{"compound": "Al4SnSiTe2", "space_group": "No. 82", "system": "biaxially strained by +1% in the (001) plane", "method": "PET-OMAD-S+D3(BJ) (machine-learned potential)", "strain-induced change in total energy [meV atom⁻¹]": 1.195, "direction-averaged in-plane stress σip (positive for tension) [GPa]": 0.705}
{"compound": "NbWB2", "space_group": "P1", "system": "P1 order with 60% unlike pairs", "method": "MS0", "remark": "doubtful: it includes the strain energy of another functional's geometry", "ΔE vs. Amm2 order [meV atom⁻¹]": -0.992}
{"compound": "Cu4GeSb3", "space_group": "No. 221", "method": "DFT-r2SCAN", "computed bandgap energy [eV]": 0.00}
{"compound": "KNbS2", "space_group": "No. 187", "method": "DFT-PBEsol", "frequency of the lowest Γ-point optical mode (negative values denote imaginary frequencies) [1/cm]": 116.5, "average high-frequency dielectric constant": 10.48, "static refractive index n(0) averaged over directions": 3.237}
{"compound": "Cr2MoAg12", "space_group": "I4/m", "method": "DFT-r2SCAN", "DOS within ~0.4 eV of EF [states/eV per atom]": 0.405, "spin polarisation near the Fermi level [%]": 15.93, "maximum site-projected spin moment [Bohr magnetons]": 4.051}
{"compound": "bromoform (CHBr3)", "space_group": "No. 173", "system": "at a pressure of 3 GPa", "method": "r2SCAN+D3(BJ)", "frequency of the lowest Γ-point optical mode (negative values denote imaginary frequencies) [1/cm]": 55.14}
{"compound": "LaScOS2", "space_group": "P4/nmm", "method": "DFT-r2SCAN", "mean atomic volume [A^3/atom]": 20.4}
{"compound": "HfMo6P4", "space_group": "P-6m2", "system": "at 3 GPa", "method": "r2SCAN+SOC", "DOS within ~0.4 eV of EF [states/eV per atom]": 0.616}
{"compound": "Ag2SnSe2Te", "space_group": "No. 36", "system": "at a pressure of 1.5 GPa", "method": "PBE0-1/3", "mean atomic volume [A^3/atom]": 28.7}
{"compound": "SnI3", "space_group": "No. 148", "method": "DFT (LDA)", "mean atomic volume [A^3/atom]": 42.1}
{"compound": "Cu6SnMoS8", "space_group": "F-43m", "method": "DFT-r2SCAN", "me* [mₑ]": 0.22}
{"compound": "Pd2InPb3", "space_group": "No. 42", "method": "DFT-HSE06", "DOS within ~0.2 eV of EF [states/eV per atom]": 0.339, "arithmetic mean of the Voigt and Reuss shear moduli [GPa]": 22.82, "VRH Young's modulus [GPa]": 62.05, "Hill-averaged Poisson ratio": 0.359, "vL (polycrystal) [km/s]": 2.997, "shear sound speed (polycrystalline) [km/s]": 1.404}
{"compound": "Nb6ON5", "space_group": "No. 139", "method": "DFT-HSE06", "remark": "doubtful: it includes the strain energy of another functional's geometry", "heat of formation [eV per atom]": -0.94}
{"compound": "1T-PtS2", "space_group": "P-3m1", "system": "+2.25% shear strain between [11-20] and [0001]", "method": "GFN1-xTB (tight binding)", "remark": "doubtful: it relaxed to a cell whose proportions differ from the given one's by over 8%", "strain-induced change in total energy [meV atom⁻¹]": -164.9, "shear component of the stress tensor [GPa]": 3.744}
{"compound": "CdAsP", "space_group": "No. 24", "method": "DFT-PBEsol", "heat of formation [eV per atom]": -0.05}
{"compound": "TaNbZr2Ti4As4", "space_group": "No. 38", "method": "HSEsol", "DOS within ~0.4 eV of EF [states/eV per atom]": 0.461}
{"compound": "Ta2W3Ni", "space_group": "No. 5", "system": "at a pressure of 8 GPa", "method": "vdW-DF3-opt1", "DOS within ~0.2 eV of EF [states/eV per atom]": 0.905}
{"compound": "ordered MoS0.5Se1.5", "space_group": "No. 25", "method": "rev-vdW-DF2", "mean atomic volume [A^3/atom]": 19.9}
{"compound": "In3Al2Sb2As3", "space_group": "No. 44", "system": "biaxially strained by +3% in the (010) plane", "method": "PET-OMat-S (machine-learned potential)", "mean atomic volume [A^3/atom]": 30.8}
{"compound": "Cu3AuPd6", "space_group": "C2", "system": "on the lattice of Cu3AuAg6", "method": "DFT-PBEsol", "computed bandgap energy [eV]": 0.00}
{"compound": "TaSiC2", "space_group": "P3m1", "method": "PET-MAD-S 1.6 (machine-learned potential)", "frequency of the lowest Γ-point optical mode (negative values denote imaginary frequencies) [1/cm]": 36.02}
{"compound": "BaCa2ZnSnSiO8", "space_group": "P3", "method": "rigid-ion Morse (force field)", "remark": "without LO-TO splitting", "highest-frequency Γ mode without LO–TO splitting [1/cm]": 885}
{"compound": "TaW3S4Se4", "space_group": "No. 44", "method": "HSE06+D3(BJ)", "DOS within ~0.4 eV of EF [states/eV per atom]": 0.200}
{"compound": "In5AlAs4Sb2", "space_group": "No. 25", "method": "M11", "computed minimum vertical band gap [eV]": 4.349}
{"compound": "ordered Hf0.5Ti0.5Pd2", "space_group": "No. 131", "method": "DFT-PBEsol", "mean atomic volume [A^3/atom]": 15.7}
{"compound": "RuSi", "space_group": "No. 59", "method": "DFT-HSE06", "DOS within ~0.2 eV of EF [states/eV per atom]": 0.292, "average Fermi velocity [10⁵ m/s]": 6.254}
{"compound": "V2CrRu9", "space_group": "No. 123", "method": "DFT-PBEsol", "mean atomic volume [A^3/atom]": 13.2}
{"compound": "NbW3S5Te3", "space_group": "No. 156", "method": "DFT-r2SCAN", "DOS within ~0.4 eV of EF [states/eV per atom]": 0.270}
{"compound": "Mo2TaNbAs6", "space_group": "Cm", "system": "at 3 GPa", "method": "DFT-HSE06", "DOS within ~0.2 eV of EF [states/eV per atom]": 0.323}
{"compound": "Ta7Fe6", "space_group": "R-3m", "method": "EAM (force field)", "mean atomic volume [A^3/atom]": 14.4}
{"compound": "Ag6SbPSe6", "space_group": "No. 146", "method": "DFT-r2SCAN", "me* [mₑ]": 0.40}
{"compound": "RuIr3", "space_group": "No. 221", "system": "in the unit cell of ZrIr3", "method": "DFT-HSE06", "DOS within ~0.2 eV of EF [states/eV per atom]": 0.723, "average Fermi velocity [10⁵ m/s]": 8.075}